Rb2MgGeTe4 in I-42m by DFT (PBEsol) → lowest optical phonon at the zone centre (negative if imaginary) 44.03 cm⁻¹
trigonal Cd2SeTe in P3m1, no. 156 by PBE0+SOC → calculated band gap 1.4 eV
trigonal GaIn2N3 in P-3m1, no. 164, -0.75% uniaxial deformation along [0001] by DFT (PBEsol) → energy relative to the unstrained cell 0.755 meV/atom, uniaxial stress, positive in tension -2.617 GPa
BaIrPdO6 in P312, -1.6% biaxial strain in the (0001) plane by BLYP → density of states within about 0.2 eV of the Fermi level 0.317 states/eV per atom, spin polarisation near the Fermi level 15.57 %, largest spin moment on one atom 1.326 μB
orthorhombic Br4O4Sc3V in Fmm2, no. 42 by PBEsol+SOC → net magnetic moment 0.2 μB per atom
trigonal GaO6ScW in P-31c, no. 163 by AM05 → calculated smallest direct gap 2.553 eV
tetragonal Ba4MgTe5 in I4/mmm, no. 139 by vdW-DF2 → formation energy -1.6 eV per atom
hexagonal AlCLaO in P63mc, no. 186 by SCAN → volume 15 Å³ per atom
rhombohedral CdO in R3m, no. 160 by DFT-LDA (remark: doubtful: it includes the strain energy of another functional's geometry) → formation energy -1.2 eV per atom [experiment: CdO (cubic, Fm-3m): formation enthalpy = -258.4 kJ/mol (298 K)]
tetragonal Al3Co2Cu in P4/mmm, no. 123 by DFT-LDA → density of states within about 0.2 eV of the Fermi level 0.409 states/eV per atom
tetragonal Pd2Zr in I4/mmm, no. 139, in the TiPd2 lattice by MACE-MPA-0 (machine-learned potential) → lowest optical phonon at the zone centre (negative if imaginary) 164.5 cm⁻¹
tetragonal Ca2F2Te in I4/mmm, no. 139 by DFT-LDA (remark: doubtful: it includes the strain energy of another functional's geometry) → formation energy -3.2 eV per atom
trigonal MgPb2S2Se in P-3m1, no. 164, in the Pb2CdS2Se lattice by HSE06 hybrid DFT → calculated smallest direct gap 1.310 eV
rhombohedral AsF6Tl in R-3, no. 148, +3% biaxial strain parallel to (11-20), zero out-of-plane strain by r2SCANh → calculated band gap 6.4 eV
PtNiSi2 in Pmc21 by r2SCAN+SOC → density of states within about 0.2 eV of the Fermi level 0.222 states/eV per atom
rhombohedral Cu3La in R-3m, no. 166 by GAM → density of states within about 0.2 eV of the Fermi level 0.778 states/eV per atom, mean Fermi velocity 3.523 10⁵ m/s
tetragonal As2Ga5P3 in I-4m2, no. 119 by r2SCAN meta-GGA (remark: without LO-TO splitting) → highest zone-center phonon frequency 380 cm⁻¹
orthorhombic GaInPSb in I212121, no. 24 by M05-2X → calculated band gap 2.5 eV
rhombohedral Al4As3In3P4 in R3m, no. 160 by DFT (PBEsol) (remark: without LO-TO splitting) → highest zone-center phonon frequency 441 cm⁻¹
triclinic Ba2Br5ClInTl in P1, no. 1 by r2SCAN meta-GGA (remark: doubtful) → hole mass (harmonic mean over directions) 2.149 m_e
triclinic As2Ba3N8O6P4 in P-1, no. 2, +1.2% uniaxial deformation along [001] by r2SCAN meta-GGA → volume 14 Å³ per atom
Cs3RbS2 in P-4m2 by MS2 → hole mass (harmonic mean over directions) 2.310 m_e
Cd6S3Se2Te in P31m by r2SCAN meta-GGA → hole mass (harmonic mean over directions) 0.312 m_e
trigonal HHgPSi in P3m1, no. 156 by MN15-L → calculated band gap 1.1 eV
CsRbTe in P4/nmm by DFT (PBEsol) → bulk modulus 12 GPa
AgErS2 in R-3m, on the lattice of KErS2 by HSE06 hybrid DFT → largest spin moment on one atom 3.001 μB
RbAlPH in P63mc by DFT (PBEsol) → mean electron effective mass 0.43 electron masses
trigonal CoIn2Pd2 in P3m1, no. 156 by HSE06 hybrid DFT (remark: doubtful; without LO-TO splitting) → highest zone-center phonon frequency 209 cm⁻¹
ilmenite-type GeMgO3 by PET-OMAD-S (machine-learned potential) → shear modulus (Hill average) 94.99 GPa, Young's modulus (Hill average) 241.0 GPa, elastic constant C11 347.6 GPa, elastic constant C12 134.3 GPa, elastic constant C13 87.24 GPa, elastic constant C33 272.7 GPa
tetragonal Ag2Al2La in I4/mmm, no. 139, (110) plane strained biaxially by -1.5% by r2SCAN meta-GGA (remark: without LO-TO splitting) → highest zone-center phonon frequency 350 cm⁻¹
tetragonal BaGa2In2 in I4/mmm, no. 139, at 2 GPa by DFT-LDA → density of states within about 0.2 eV of the Fermi level 0.212 states/eV per atom
PdAu2Zn2 in R-3m by DFT (PBEsol) → bulk modulus 154 GPa